- transition state of the gas-phase silylation MoHCp(CO)3 + SiH4 → MoH(SiH3)(CO)3 + CpH, via the spin-singlet route: ωB97X-D3(BJ) breaking molybdenum–carbon bond distance 2.24 Å, Mayer bond order of the breaking Mo–C bond 1.62, breaking hydrogen–silicon bond distance 2.01 Å, Mayer bond order of the breaking H–Si bond 0.21, Mo···Si separation in the nascent bond 2.53 Å, Mayer bond index for the forming Mo-Si bond 0.72
- reactant complex of the gas-phase protolysis MoH2(EtCp)2 + CH3OH → MoH2(CH3O)(EtCp) + EtCpH, singlet; EtCpH: 1-ethylcyclopentadiene: ωB97X-D3(BJ) Mo–C distance (bond broken in the reaction) 2.23 Å, MBO(Mo–C) for the bond broken during the reaction 2.41, H–O distance (bond broken in the reaction) 0.98 Å, MBO(H–O) for the bond broken during the reaction 0.93, distance between the Mo and O atoms that become bonded in the reaction 3.66 Å, molybdenum-oxygen bond order from Mayer analysis for the bond that the reaction forms 0.00
- gas-phase reaction MoH2Cp2 + Si(CH3)(OSiH3)3 → MoH2(CH3)Cp + Si(OSiH3)3(cyclo[CHCHCHCHCH]), second reactant: a molecular model of a methyl; surface modeled: a low-k organosilicate: ωB97X-D3(BJ) reacting Mo-C bond length in reactant 1 2.22 Å, MBO(Mo–C) for the reacting bond in the first reactant 2.41, Hirshfeld charge of Mo in the first reactant 0.35 e, length of the reacting Si–C bond in the second reactant 1.84 Å, Mayer bond order of the second reactant's reacting silicon–carbon bond 1.22, Hirshfeld atomic charge of Si at the reaction center in reactant 2 0.57 e